r2SCAN+rVV10 predicts that a (110) slab of tetragonal intermetallic Sc5CoAg4 [P4/mmm] (slab thickness = 4.6 Å) (remark: doubtful) has a spin polarisation near the Fermi level of -10.43 %.

GGA-PBEsol predicts that a (100) slab of tetragonal CGe3Si4 [I-42m] (slab thickness = 10.5 Å) has an ionization potential of 4.86 eV.

SOGGA predicts that a substitutional Zn impurity at the Cu site in stannite CdCu2GeTe4 (1 out of 8) has a computed widest gap near the Fermi level of 0.274 eV and a computed gap between filled and empty levels of 0.000 eV.

r²SCAN gives Ti3Nb2C4 [C2/m] a formation energy of -0.92 eV per atom.

r²SCAN predicts that orthorhombic intermetallic Pt5Zn2Al [Pbam] has a lattice constant a of 5.416 Å, a lattice constant b of 10.65 Å and a lattice constant c of 4.022 Å.

GGA-PBEsol gives a neutral Al self-interstitial in orthorhombic indium gallium aluminum antimonide (In2Ga3Al2Sb7) [Imm2] (28-atom host supercell, chemical potentials taken from the elemental phases) (remark: doubtful) a formation energy of 1.81 eV.

SOGGA predicts that a neutral Cu-site vacancy in monoclinic intermetallic Pt3Cu2Al10 [C2/m] (45-atom supercell) has a density of states within about 0.4 eV of the Fermi level of 0.359 states/eV per atom.

r²SCAN predicts that the (100) surface of Pd3S [Cmcm] (14.6 Å film) has a density of states within about 0.2 eV of the Fermi level of 0.426 states/eV per atom.